{"compound": "Y2CuZnAs2O2", "space_group": "P-4m2, #115", "system": "+2.4% biaxial strain in (110), no Poisson relaxation", "method": "HSE06", "electronic DOS in a window of about ±0.2 eV centered on the Fermi energy [states/eV per atom]": 0.150, "ΔE vs. the undeformed cell [meV atom⁻¹]": 10.95, "avg. in-plane stress (+ = tension) [GPa]": 4.022}